DFT results

Within r2SCAN with HSE06's shift, Se-Ag glass (19 at.% Ag, balance Se) (remark: a learned potential made the glass) is found to have a refractive index (1550 nm) of 3.502. Within r2SCAN+rVV10, titanium germanium zirconium oxide glass (Ti0.62Ge0.33Zr0.05O2) (remark: a learned potential made the glass) is found to have a density of 3.979 g/cm3, a modulus of elasticity of 85.9 GPa, an average cation CN of 5.04, a mean nearest-neighbour bond distance of 1.890 Å and a formation energy E_f of -2.77 eV per atom. Within r2SCAN+rVV10, B0.293C0.573N0.134:H glass (18 at.% H, density 2.899 g/cm³) (remark: a learned potential made the glass) is found to have a modulus of elasticity of 503 GPa, an average coordination number of 3.87, a mean nearest-neighbour bond distance of 1.537 Å, a formation energy E_f of 0.229 eV per atom and a p of 29 GPa. SiZrON glass (32.9 at.% Si, 2.5 at.% Zr, 52.3 at.% O and 12.3 at.% N) was studied in r²SCAN (remark: a learned potential made the glass), where its static dielectric constant ε0 equals 5.08.